First-principles data

Ca2Te5Cl2 [Cmcm] / r2SCAN, from the optical spectrum / ħω_p (Drude): 6.58 eV
tetragonal Pt5SiSb [P4/mmm] / r2SCAN meta-GGA / hyperbolic bandwidth: 0.00 eV / CIELAB chroma: 1 / lightness index L*: 81 / CIELAB red–green component: 0.00 / b* component in CIE L*a*b* color space: -1 / lowest of the three principal plasma energies: 3.39 eV